Simulation summary

With r2SCAN, we obtain for Ag3Cu3P2S8 (space group P1) (at 300 K) a 50% thermal conductivity accumulation frequency of 25 cm⁻¹ and a 90% thermal conductivity accumulation frequency of 76 cm⁻¹.
With r2SCAN, we obtain for BeSnN2 (space group I-42d) (at 600 K) a 50% thermal conductivity accumulation frequency of 89 cm⁻¹ and a 90% thermal conductivity accumulation frequency of 199 cm⁻¹.
Calculations on LaFeAsO (space group P4/nmm) (at 300 K) with r2SCAN yield a 50% thermal conductivity accumulation frequency of 64 cm⁻¹ and a 90% thermal conductivity accumulation frequency of 243 cm⁻¹.
Calculations on ordered BaHf0.75Ti0.25O3 (space group Amm2) (at T = 600 K) with r2SCAN yield a 50% thermal conductivity accumulation frequency of 90 cm⁻¹ and a 90% thermal conductivity accumulation frequency of 321 cm⁻¹.
Calculations on IrGe (iridium germanide) (space group Pnma) (at T = 600 K) with r2SCAN yield a 50% thermal conductivity accumulation frequency of 46 cm⁻¹ and a 90% thermal conductivity accumulation frequency of 119 cm⁻¹.
With r2SCAN, we obtain for Zn2Sc2O5 (space group R3m) (at 600 K) a 50% thermal conductivity accumulation frequency of 81 cm⁻¹ and a 90% thermal conductivity accumulation frequency of 242 cm⁻¹.
Calculations on Ba2SrIn2As4 (barium strontium indium arsenide) (space group C2/m) (at T = 300 K) with r2SCAN+rVV10 yield a 50% thermal conductivity accumulation frequency of 36 cm⁻¹ and a 90% thermal conductivity accumulation frequency of 91 cm⁻¹.
Calculations on ordered Hf0.5Ti0.5O2 (space group P21212) (at T = 300 K) with r2SCAN yield a 50% thermal conductivity accumulation frequency of 63 cm⁻¹ and a 90% thermal conductivity accumulation frequency of 208 cm⁻¹.